Computed values

RPBE//r2SCAN+rVV10 run on β-ZrF4(-111), reaction Zr* + F* + Al(CH3)3(g) → Zr(CH3)* + AlF(CH3)2(g) at a top Zr atom (originally bonded to 6 F), 1.80 nm² cell (remark: not checked against measurements) finished: energy of reaction for ligand uptake = 0.48 eV
HSE06-D3(BJ)//r2SCAN+rVV10 run on glassy HfF4, reaction Hf(acac)* + F* + Hacac(g) → Hf(acac)2* + HF(g) at a top Hf atom (originally bonded to 6 F), in-plane supercell area: 1.39 nm2 (remark: not checked against measurements; a state may be metastable; one site of one small amorphous model) finished: energy of reaction for ligand uptake = -0.22 eV
HSE06-D3(BJ)//r2SCAN+rVV10 run on amorphous Al2O3 with 7.2 F per nm², reaction Al* + F* + HBr(g) → AlBr* + HF(g) at a top Al atom (originally bonded to 2 O and 2 F), 1.11 nm² cell (remark: not checked against measurements; one patch of a glass that a learned potential made; the surface is metastable, as it has a lower form) finished: energy of reaction for ligand uptake = 0.09 eV
RPBE//r2SCAN+rVV10 run on α-AlF3(01-12) (CN = 5 site), reaction Al* + F* + HCl(g) → AlCl* + HF(g) at a top Al atom (originally bonded to 5 F), in-plane supercell area: 1.92 nm2 (remark: not checked against measurements; a state may be metastable) finished: energy of reaction for ligand uptake = 1.16 eV
ωB97M-V//r2SCAN+rVV10 run on amorphous GaF3, reaction GaCl2* + F* + SiCl4(g) → GaCl3* + SiFCl3(g) at a top Ga atom (originally bonded to 5 F), 1.39 nm² cell (remark: not checked against measurements; a state may be metastable; one site of one small amorphous model) finished: energy of reaction for ligand uptake = -0.47 eV
r2SCAN+rVV10 run on fivefold site of ScF3(100), reaction Sc(Me2amd)* + F* + H(Me2amd)(g) → Sc(Me2amd)2* + HF(g) (Me2amd = N,N'-dimethylacetamidinate) at a top Sc atom (originally bonded to 5 F), in-plane supercell area: 1.62 nm2 (remark: not checked against measurements; a state may be metastable; crowded by its periodic images) finished: energy of reaction for ligand uptake = 1.40 eV
HSE06-D3(BJ)//r2SCAN+rVV10 run on chlorinated m-HfO2(-111), Cl areal density 9.2 × 10¹⁴ cm⁻², reaction Hf* + PEt3(g) → Hf(PEt3)* at a top Hf atom (originally bonded to 4 O and 3 Cl), in-plane supercell area: 1.31 nm2 (remark: not checked against measurements; a state may be metastable; includes the strain of a crowded layer; may include a rearrangement of the surface) finished: energy of reaction for ligand uptake = -1.57 eV
r2SCAN+rVV10 run on LaF3 (0001), reaction La(acac)* + F* + Hacac(g) → La(acac)2* + HF(g) at a top La atom (originally bonded to 9 F), in-plane supercell area: 1.33 nm2 (remark: not checked against measurements; a state may be metastable) finished: energy of reaction for ligand uptake = 0.11 eV
HSE06-D3(BJ)//r2SCAN+rVV10 run on (100)-oriented MgO with a clean surface, reaction Mg* + Hhfac(g) → Mg(hfac)* + H* (on O) at a top Mg atom (originally bonded to 5 O), in-plane supercell area: 1.41 nm2 (remark: not checked against measurements) finished: energy of reaction for ligand uptake = -2.11 eV
rev-vdW-DF2//r2SCAN+rVV10 run on bare (010) surface of β-Ga2O3, reaction Ga* + Hhfac(g) → Ga(hfac)* + H* (on O) at a top Ga atom (originally bonded to 3 O), in-plane supercell area: 1.37 nm2 (remark: not checked against measurements; the surface is metastable, as it has a lower form) finished: energy of reaction for ligand uptake = -2.60 eV
RPBE//r2SCAN+rVV10 run on Ru(0001) (one adatom), reaction Ru(acac)* + Hacac(g) → Ru(acac)2* + 0.5 H2(g) at the added Ru atom (originally bonded to 3 Ru), in-plane supercell area: 1.57 nm2 (remark: not checked against measurements; its electronic state is in doubt) finished: energy of reaction for ligand uptake = 1.19 eV
RPBE//r2SCAN+rVV10 run on fluorinated m-HfO2(-111) with 18.3 F/nm², reaction HfCl3* + F* + HCl(g) → HfCl4* + HF(g) at a top Hf atom (originally bonded to already come out onto the surface, 6.3 Å from its site, and has 6 F), on a reconstructed surface, cell area 1.31 nm² (remark: not checked against measurements; a state may be metastable; includes a rearrangement of the surface; the surface has many rebuilt forms, and lower ones may exist; the surface is metastable, as it has a lower form) finished: energy of reaction for ligand uptake = 1.39 eV